First-principles data

When non-crystalline As₃₈Se₃₆Te₂₆ is calculated with r2SCAN+rVV10 (remark: a learned potential made the glass; this method failed its lab check; its conductivities tend to be low), the κ at 300 K in the Allen-Feldman model is 0.133 W/mK and the thermal diffusivity a (T = 300 K) is 0.104 mm²/s.
We ran r2SCAN+rVV10 on amorphous Bi16Nb15Te69 oxide (remark: a learned potential made the glass; this method failed its lab check; its conductivities tend to be low) and found that its κ at 300 K in the Allen-Feldman model is 0.528 W/mK and its thermal diffusivity a (T = 300 K) is 0.255 mm²/s.
When non-crystalline C₀.₈₄H₀.₁₆ (mass density 2.665 g cm⁻³) is calculated with r2SCAN+rVV10 (remark: a learned potential made the glass; the glass is under strong stress; this method failed its lab check; its conductivities tend to be low), the κ at 300 K in the Allen-Feldman model is 1.82 W/mK and the thermal diffusivity a (T = 300 K) is 0.929 mm²/s.
When non-crystalline Ga₂₀Ge₃₄Se₁₆Te₃₀ is calculated with r2SCAN+rVV10 (remark: a learned potential made the glass; this method failed its lab check; its conductivities tend to be low), the κ at 300 K in the Allen-Feldman model is 0.187 W/mK and the thermal diffusivity a (T = 300 K) is 0.134 mm²/s.
We ran r2SCAN+rVV10 on non-crystalline Si₀.₅₄H₀.₃₄N₀.₁₂ (mass density 2.168 g cm⁻³) (remark: a learned potential made the glass; this method failed its lab check; its conductivities tend to be low) and found that its κ at 300 K in the Allen-Feldman model is 0.590 W/mK and its thermal diffusivity a (T = 300 K) is 0.322 mm²/s.